Computed values

| formula | space group | theory | result | experiment |
|---|---|---|---|---|
| wurtzite GaSb | - | r2SCAN and r2SCAN+rVV10 | optical dielectric constant 13.9; ε_ion 1.02; refraction index 3.73; birefringence Δn 0.049; sub-gap reflectivity R 0.334; electronic contribution to the polarizability 11.0 Å³ per formula unit | GaSb (F-43m): refractive index = 3.8 (at 2200 nm); GaSb (cubic, F-43m): electronic permittivity = 14.4 |
| O8PdS2 | C2/m | r2SCAN and r2SCAN+rVV10 | optical dielectric constant 4.12; ε_ion 2.63; refraction index 2.03; birefringence Δn 0.936; sub-gap reflectivity R 0.116; electronic contribution to the polarizability 17.1 Å³ per formula unit | - |
| CrF6FeIn | C2 | hybrid DFT (HSE06) | optical dielectric constant 2.57; refraction index 1.60; birefringence Δn 0.012; sub-gap reflectivity R 0.054; electronic contribution to the polarizability 12.1 Å³ per formula unit | - |
| PbCl2-type BaBrCl | Pnma | hybrid DFT (HSE06) | optical dielectric constant 3.14; refraction index 1.77; birefringence Δn 0.008; sub-gap reflectivity R 0.078; electronic contribution to the polarizability 9.64 Å³ per formula unit | - |